[r2SCAN] MgCu2SiSe3S in Cm (remark: signs depend on the cell's orientation): d31 = -3.1 pC/N, d32 = 2.3 pC/N, d33 = 1.7 pC/N, d35 = 0.6 pC/N